DFT results

Task: estimate the PET-OMat-S (machine-learned potential) result for Ta2Si5C7 (R3m).
Answer: formation energy -0.06 eV/atom